Calculated properties

| compound | space group | case | method | remark | result |
|---|---|---|---|---|---|
| a Si vacancy near the interface of Si3N4 on Si(111) | - | 3.7 Å into the Si from interface 1, at a site bonded to 4 Si | HISS | one site in one model; shallow levels aren't counted; the defect moves or rebonds away from this site | equilibrium trap charge state with E_F at E_v of Si 0.00 e; stable charge state with the Fermi level at the conduction band minimum of Si -1 e |
| α-cristobalite SiO2(101) with 4.9 single silanols per nm² | - | C atom (in a molecule with no bond to the surface; bonded to 3 H and N; one of 10 alike) of intact adsorbed Ta(NMe2)5, coverage 0.61 per nm² | r2SCAN on r2SCAN+rVV10 geometries | at best metastable, as a reacted form is lower | ground-state Bader charge of C 0.47 e; Bader charge of C with the core hole (hole charge included) -0.75 e; gain in QTAIM electron population of the adsorbate due to the core hole (exaggerates the charge transfer) 0.04; spread of the C 1s initial-state shifts across like atoms (highest minus lowest) 0.44 eV |
| B-substituted ZnO (P63mc, Zn-site dopant fraction 1.39%, dopant density 5.9×10²⁰ cm⁻³) | - | non-SOC calculation, ordered array of neutral impurities, host at its undoped r2SCAN lattice constants | TASK on r2SCAN geometries | not checked against measurements | VBM shift upon doping, with host-core alignment -0.031 eV; spectral weight retained by the valence band edge 93 %; percentage contribution of boron to the valence band maximum (VBM) 0.0 %; conduction-band shift ΔE_c relative to the undoped crystal, aligned at the host cores -0.069 eV; unfolded weight at the conduction band edge E_c 98 %; B contribution to the conduction band minimum 0.4 % |
| the gas-phase dissociative electron attachment e⁻ + Si(OH)2(OEt)2 → Si(OH)2(OEt) + OEt⁻ | - | - | CCSD(T)//ωB97X-D3(BJ) | not checked against measurements | thermochemical threshold E_th(0 K) 3.75 eV |
| hexagonal La2O3 | P-3m1, #164 | Ca_La, under the most favourable growth conditions for the dopant, Δμ_Ca = -5.31 eV and Δμ_La = -7.53 eV relative to the elemental phases | r2SCAN with HSE06 band edges | not checked against measurements | defect formation energy at the valence band maximum (q = +1) 0.40 eV; defect formation energy at the valence band maximum (q = -1) 2.42 eV; midgap formation energy -0.22 eV |
| In-Ga-O in the amorphous phase (In:Ga at. ratio 2:1) | - | In atom (with a share of the trapped electrons; neighbours O at 2.10, 2.29, 2.37 and 2.45 Å; H at 2.22 Å; nearest metal Ga at 2.71 Å; 1.76 Å from the defect) at an O vacancy with one H 2.8 Å away (charge -1; as H on metal; the missing O was bonded to 2 In and 2 Ga; the metals nearest to the vacant site are In at 1.8 Å, Ga at 1.9 Å, In at 2.2 Å, Ga at 2.5 Å and Ga at 3.6 Å) | HSE06 on r2SCAN geometries | such values missed their lab check, which had only other elements; a learned potential made the glass; metals trap two of the electrons, and in HSE06 such forms are almost never as stable as charge +1; includes a lasting rearrangement of the glass | indium-115 quadrupolar coupling C_Q -456 MHz; quadrupolar asymmetry parameter η_Q 0.21 |
| bare Ta(110) | - | ordered monolayer of the phosphonic acid C11H26NO3P (R-PO(OH)2 → RPO3H* + ½ H2, R = 11-aminoundecyl), 4.35 molecules per nm², 1 per cell | optB88-vdW on rev-vdW-DF2 geometries | not checked against measurements | reaction energy per molecule relative to the uncoated surface and gas-phase molecules (negative = favorable) -4.52 eV |
| InGaZnO4 (R3m) with Pb on 11.1% of the Ga sites (1.4×10²¹ cm⁻³) | - | crystal with Ga and Zn in separate layers, periodic array of neutral dopants, at the undoped r2SCAN lattice, no spin-orbit coupling | LAK on r2SCAN geometries | not checked against measurements; its carriers are neither clearly free nor bound | VBM shift upon doping, with host-core alignment 0.017 eV; spectral weight retained by the valence band edge 95 %; percentage contribution of lead to the valence band maximum (VBM) 0.1 %; spin splitting at the top of the valence band (E_minority − E_majority) 0.017 eV |
| one Nb atom replacing one Al atom 2.3 Å under the Al-terminated (001) face of theta-phase CuAl2 | - | - | rev-vdW-DF2 | this method missed its lab check on pure metals | reaction energy ΔE for host + Nb(s) → Nb-substituted host + Al(s) 0.47 eV; segregation energy relative to the equivalent site 4.7 Å below the surface (negative if this site is favored) 0.22 eV |
| H-Si(111) surface with each top Si atom singly terminated | - | etch step (*Si)3Si(OCH3) + H2O(g) → (*Si)2Si(OCH3)(OH) + *SiH (H2O breaking the Si-Si back bond), 1.15 nm² slab model | transition-state theory on HSE06-D3(BJ)//r2SCAN+rVV10 with a ωB97M-V cluster correction | r2SCAN+rVV10 missed its lab check on barriers | log10 reaction rate (s⁻¹ per free site, from gas, 1 Torr, 25 °C) -26.3; log10 reaction rate (s⁻¹ per free site, from gas, 1 Torr, 250 °C) -14.0; log10 reaction rate (s⁻¹ per free site, from gas, 1 Torr, 600 °C) -7.3; log10 of the rate constant in s⁻¹ for reaction from the adsorbed state at 25 °C -20.8; log10 of the rate constant in s⁻¹ for reaction from the adsorbed state at 250 °C -7.1 |
| pristine (110) facet of Cu | - | ordered monolayer of the thiol C10H5F17S (R-SH → RS* + ½ H2, R = 1H,1H,2H,2H-perfluorodecyl), molecular coverage 3.72 nm⁻², 2 per periodic cell | optB88-vdW on rev-vdW-DF2 geometries | not checked against measurements; without the metal adatoms that real thiolates bind; a thicker slab binds a little more weakly | reaction energy per molecule relative to the uncoated surface and gas-phase molecules (negative = favorable) -2.59 eV |
| clean GaN(10-10) surface | - | reaction NH3(g) → NH2* + H* (dissociative adsorption; NH2 goes to the Ga atom and H to the N atom) at two top atoms that face each other across a trough (bare Ga and bare N), lateral cell area of 1.32 nm² | RPBE//r2SCAN+rVV10 | r2SCAN+rVV10 missed its lab check on barriers | E_a from the adsorbed state 0.20 eV; transition state energy with respect to the isolated reactants -0.84 eV; reverse reaction barrier 0.25 eV |
| adsorbed carbon atoms on the Al/Cu-terminated η2-CuAl(001) surface, indexed with b < c < a | - | lateral cell area: 1.23 nm² | rev-vdW-DF2 | the surface itself rearranges | WF at 8.1 per nm² 4.34 eV; average net Bader charge on each adsorbate at 8.1 nm^-2 -2.25 e; WF at 10.6 per nm² 4.52 eV; average net Bader charge on each adsorbate at 10.6 nm^-2 -2.11 e |
| S_N substitutional at an N dangling-bond site with two Al and one Ga neighbour, near a SiO2/polar-face Al0.25Ga0.75N interface | - | 1.0 Å deep in Al0.25Ga0.75N, interface 2, N-face (000-1) Al0.25Ga0.75N/SiO2 | HISS | one site in one model; shallow levels aren't counted; the defect moves or rebonds away from this site | equilibrium trap charge state with the Fermi level at E_v of Al0.25Ga0.75N 2 e; q(E_F = E_CBM), Al0.25Ga0.75N 0.00 e |
| SiH3SiH2 adsorbed on a silicon-terminated Mo3Si(110) slab precovered with 7.4 bromine atoms per nm² | - | lateral cell area: 1.35 nm² | rev-vdW-DF2 | the layer rearranges into a higher form than its reference, and a lower one may exist; an adsorbed state may be short-lived | shortest Si-Si bond length at the adsorbate/surface interface 2.33 Å; nearest-neighbour Si_ads–Mo_surf distance 2.79 Å; nearest-neighbour H_ads–Mo_surf distance 1.89 Å; maximum Si-H bond length within the adsorbate 1.61 Å; silicon–silicon bond length in the adsorbate 2.36 Å |
| monoclinic HfO2 | P2_1/c, #14 | H_i–Si_Hf center, net spin moment: 0 μB for charge +1, 1 μB for charge 0 | HISS | one charge is never the lowest (negative U); one vibration describes it poorly; such values missed their lab check | mean number of phonons emitted (Huang–Rhys factor) on relaxing in charge state +1 from the charge 0 geometry 55; 1D effective phonon energy ħΩ, charge +1, +1/0 CCD 58 meV; 1D effective phonon energy ħΩ, charge 0, +1/0 CCD 31 meV |
| antipolar Pbca ZrO2 with a cation-site Mg fraction of 3.12% and O-site vacancy fractions of 1.56% compensating plus 3.12% uncompensated | - | zero stress, one Zr31MgO61 special quasirandom structure (SQS) | HSE06 on r2SCAN+rVV10 geometries | not checked against measurements | calculated band gap (counting any defect levels) 2.24 eV |
| gaseous ZnH(SMe) | - | name: hydrido(methanethiolato)zinc | G0W0@ωB97X-D3(BJ)//ωB97X-D3(BJ) | not checked against measurements | ionisation energy of occupied level 8, counted from the highest, degenerate levels grouped 17.5 eV; ionisation energy of occupied level 9, counted from the highest, degenerate levels grouped 20.2 eV; ionisation energy of occupied level 10, counted from the highest, degenerate levels grouped 24.0 eV |
| bare (001) surface of C54-TiSi2 | - | C atom (bonded to 3 H and C; one of 6 alike) of intact adsorbed SiH2(NHtBu)2, coverage = 0.64/nm2 | PBEsol ΔSCF on r2SCAN+rVV10 geometries | not checked against measurements; the thin slab distorts; the surface is metastable, as it has a lower form; at best metastable, as a reacted form is lower; the hole is probably overscreened in this small cell | core-level C 1s binding-energy shift (relative to C bonded to 3 H and C in gaseous SiH2(NHtBu)2, after adding the adsorbate-free surface's work function) -0.96 eV |
| bare tetragonal SrTiO3(001), TiO2-ended | - | ordered monolayer of the phosphonic acid C10H6F17O3P (R-PO(OH)2 → RPO3H* + H*, R = 1H,1H,2H,2H-perfluorodecyl, H* on a surface anion), molecular coverage 1.65 nm⁻², 1 per periodic cell | rev-vdW-DF2 | - | number of gauche defects in the tails 0 per cell; average number of bonds to the surface 2 per molecule; mean molecule–substrate oxygen–titanium bond distance 2.04 Å |
| the aqueous cleavage of the Si-Ge bond of Si(GeH3)(OH)2-GeH3 (a cluster model of SiGe) by OH⁻ | - | 2 further explicit waters, etchant at 1 mol/L, associative path | ωB97M-V/SMD//B3LYP-D4 | this method missed its lab check; ωB97M-V's barriers for Ge and SiGe are far above those from measured etch rates | gas-phase electronic energy term in the Gibbs free energy barrier ΔG‡ at 25 °C 45.3 kJ mol⁻¹; continuum solvation contribution to the Gibbs energy of activation at 25 °C 4.2 kJ mol⁻¹; zero-point vibrational energy (ZPVE) contribution to the Gibbs energy of activation at 25 °C -3.5 kJ mol⁻¹; thermal enthalpy component of the free energy barrier at 25 °C -3.5 kJ mol⁻¹; −TΔS contribution to ΔG‡ at 25 °C 9.4 kJ mol⁻¹ |
| gas-phase ligand-exchange intermediate (reactants MoH(O)2Br + AlH3, products MoH2(O)2 + AlH2Br) | - | S = 0, has the new Mo–H bond and the Mo–Br bond to be cleaved, lacks the other reacting bonds | r2SCAN-D4//ωB97X-D3(BJ) | not checked against measurements | ΔH(298 K) relative to separated reactants -166.0 kJ mol⁻¹ |
| Sc impurity at the coincidence-matched Cu(111)/Ta(110) (bcc) heterointerface | - | in place of copper at 3.1 Å from the interface, solute coverage of one atom per 0.78 nm², 14 surface cells matched to 10, twisted by 10.2°, tantalum under 3.1% and -2.7% strain | r²SCAN | not checked against measurements; an idealized interface, with no sites tried inside the Ta | solute binding energy relative to a substitutional site in bulk Cu, negative if bound -0.29 eV |
| Ga-Zn-O in the amorphous phase (Ga:Zn at. ratio 1:2) | - | O atom (bonded to 1 Ga and 3 Zn; 3.98 Å from the defect) at an O vacancy holding one H (charge -1; as H on metal; the missing O was bonded to 1 Ga and 3 Zn; nearest metals Ga at 1.7 Å, Zn at 1.9 Å, Zn at 2.1 Å, Zn at 2.3 Å and Ga at 3.5 Å) | r²SCAN | not checked against measurements; a learned potential made the glass; metals trap two of the electrons, and in HSE06 such forms are almost never as stable as charge +1; without the cell's charged background, about 0.2 eV higher per unit of positive charge; with the core hole its sign may differ | initial-state contribution to the O 1s binding energy shift from the average over O atoms in the defect-free film 0.71 eV; defect-induced initial-state shift in the O 1s binding energy of the same atom -0.06 eV |
| YF3(010) slab | - | top Y atom (originally bonded to 8 F) carrying 3 Br (the surface has 3 F fewer), A = 1.66 nm² per surface cell | r2SCAN+rVV10 | - | net Bader charge on the Y atom 2.34 e; summed ligand Bader charge -2.13 e; distance the Y atom is displaced outwards 0.01 Å; smallest bond length linking the yttrium atom to the surface 2.25 Å; residual coordination number of the Y atom to the surface 6 |
| amorphous InGaZnO_x (In/Ga/Zn molar ratio 1/1/4) | - | O atom (bonded to 1 In and 3 Zn; 3.77 Å from the defect) at an O vacancy holding one H (charge +1; as H on metal; the missing O was bonded to 2 In and 2 Zn; nearest metals In at 1.9 Å, Zn at 2.0 Å, Zn at 2.2 Å, In at 3.0 Å and Ga at 3.0 Å) | r²SCAN | not checked against measurements; a learned potential made the glass; without the cell's charged background, about 0.2 eV higher per unit of positive charge; with the core hole its sign may differ | initial-state contribution to the O 1s binding energy shift from the average over O atoms in the defect-free film 0.05 eV; defect-induced initial-state shift in the O 1s binding energy of the same atom 0.37 eV |
| reaction HCOOH* → HCO* + OH* on Ru(0001) precovered with 1.3 hfac per nm² | - | 1.59 nm² cell, hfac: hexafluoroacetylacetonate | harmonic transition-state theory on RPBE//rev-vdW-DF2 | - | 300 °C reverse rate constant per site at unit coverages, log10(k/s⁻¹) 5.4 |
| polar Pca2₁ ZrO2 with cation-site V and anion-site N fractions of 6.25% and 3.12% respectively | - | σ = 0, Zr30V2O62N2 SQS (one configuration), homogeneous P reversal through P4_2/nmc | r²SCAN | not checked against measurements | polarization switching barrier 46.8 meV per formula unit; energy of the polarization-reversed state with respect to the starting state, for a fixed dopant arrangement 13.0 meV per formula unit; P_s along c (ΔP/2) 46.3 μC cm⁻² |
| wet-etch step in which aqueous NH2O⁻ breaks the Si-Ge bond of the SiGe cluster model Si(OH)3-GeH3 | - | associative attack at 1 molar etchant, with 3 more water molecules included explicitly | LC-ωPBE-D3(BJ)/SMD//B3LYP-D4 | this method missed its lab check | free energy of the pre-reaction complex with respect to the isolated reactants at 25 °C -29.1 kJ mol⁻¹; Gibbs free energy change at 25 °C from the separated reactants to transition state 1 (Si-O bond-forming step) 16.6 kJ mol⁻¹; Gibbs free energy at 25 °C of adduct intermediate Int1 referenced to the infinitely separated reactants -2.5 kJ mol⁻¹; free energy of the second transition state (Si–Ge bond breaking) relative to the isolated reactants at 25 °C 15.9 kJ mol⁻¹; free energy of intermediate 2, with the bond cleaved and a new group on the centre, relative to the isolated reactants at 25 °C -21.8 kJ mol⁻¹; ΔG‡ for H transfer via TS3 measured from the separated reactants at 25 °C -14.0 kJ mol⁻¹ |
| β-Si3N4 | P6_3/m, #176 | Pd_Si, charge -1, spin 3/2, about Cs symmetry, nucleus: N with 2 Si at 1.68 Å and 1 Pd at 2.03 Å, 2.03 Å from the atom with the most spin | DD-PBE0 on HSE06 geometries | the ground state is unsure | isotropic hyperfine parameter A_iso of ¹⁴N 19.0 MHz; axial part b of the ¹⁴N hyperfine interaction (A∥ = a_iso + 2b) 2.62 MHz; ¹⁴N quadrupole coupling constant e²qQ/h -2.13 MHz; spin density integrated over the atom's Voronoi cell 0.258 electrons |
| CdTe | - | As_Te, net charge -1 e | r²SCAN | - | avg. Bader charge (4 Cd sites, 2.6 Å from defect center) 0.57 e; avg. Bader charge (12 Te sites, 4.6 Å from defect center) -0.60 e |
| the gas-phase protolysis ScBr2F + HF → ScBrF2 + HBr | - | - | collision-limit rate theory on PW6B95-D3(BJ)//ωB97X-D3(BJ) | the same calculation in ωB97M-V missed its lab check on rates; no saddle was found, and the real rate may be far lower | log10 of the upper-bound bimolecular rate constant in cm³/(molecule·s) at 100 °C (high-pressure limit) -9.3; log10 of the upper-bound bimolecular rate constant in cm³/(molecule·s) at 200 °C (high-pressure limit) -9.2; log10 of the upper-bound bimolecular rate constant in cm³/(molecule·s) at 300 °C (high-pressure limit) -9.2; log10 of the upper-bound bimolecular rate constant in cm³/(molecule·s) at 400 °C (high-pressure limit) -9.2 |